Computed values

crystal & case & functional & remark & result \\
\hline
hydroxyl-terminated α-Al2O3(0001) at a bridging OH coverage of 15.3 nm⁻² & F atom (bonded to P) of intact adsorbed PF5, coverage 0.73 per nm² & r2SCAN ΔSCF on r2SCAN+rVV10 geometries & not checked against measurements; at best metastable, as a reacted form is lower; a bond of the surface opens & ΔBE F 1s vs. gaseous PF5 reference averaged over 5 F atoms bonded to P -3.94 eV; F 1s CLS, initial-state component, relative to F bonded to P in PF5(g), 5-atom mean -3.01 eV; final-state part of the F 1s XPS binding-energy shift relative to F bonded to P in isolated PF5, mean over 5 such atoms -0.93 eV \\
bare MgO (100) substrate & F atom (in C4F5; bonded to C; F-C 1.37 Å) of reacted hexafluorobutadiene (split into C4F5 (on Mg and O) and F (on Mg)), coverage 0.71 per nm² & r2SCAN ΔSCF on r2SCAN+rVV10 geometries & not checked against measurements; other products may be lower & ΔEB(F 1s) relative to gas-phase C4F6, F bonded to C at 1.31 Å -3.51 eV; initial-state part of the F 1s shift (relative to F bonded to C in gaseous C4F6, F-C 1.31 Å) -2.34 eV; final-state (screening) part of the F 1s shift (relative to F bonded to C in gaseous C4F6, F-C 1.31 Å) -1.17 eV \\